First-principles data

compound & space group & system & theory & remark & result \\
\hline
S$_3$SnTaTe & P3m1, no. 156 & - & HSE06+D3(BJ) & without LO-TO splitting & highest optical phonon frequency at Γ 404 cm⁻¹ \\
Rb2AsCl5 & I4mm & - & r²SCAN & doubtful & hole effective mass m$_h$* harmonically averaged over directions 2.259 m0 \\
Ca$_6$S$_6$Se$_2$Sn & Fm$\bar{3}$m, no. 225 & - & LDA (VWN) & - & calculated smallest direct gap 1.014 eV \\
LaO$_6$PtSb & P312, no. 149 & (0001) biaxial strain, ε$_∥$ = +1.6%, ε$_⊥$ = 0 & r²SCAN & without LO-TO splitting & highest optical phonon frequency at Γ 655 cm⁻¹ \\
cesium lanthanum telluride CsLaTe$_2$ & R3m, no. 160 & - & HSE & - & formation enthalpy -1.7 eV/atom \\
AuCuNNi$_2$ & #123 & - & SG4 & - & electronic DOS in a window of about ±0.2 eV centered on the Fermi energy 0.517 states/eV per atom; isotropic shear modulus μ (Hill approximation) 77.83 GPa; E$_{VRH}$ 209.0 GPa; elastic modulus C$_{11}$ 374.6 GPa; elastic modulus C$_{12}$ 173.4 GPa; elastic modulus C$_{13}$ 147.6 GPa \\
Bi2O2Se & I4/mmm & - & GGA-PBEsol & - & calculated bandgap energy 0.4 eV \\
lead indium iron fluoride PbInFeF$_6$ & P3m1, no. 156 & - & PBE0 & - & lowest zone-center optical phonon frequency (negative if imaginary) -36.03 cm⁻¹ \\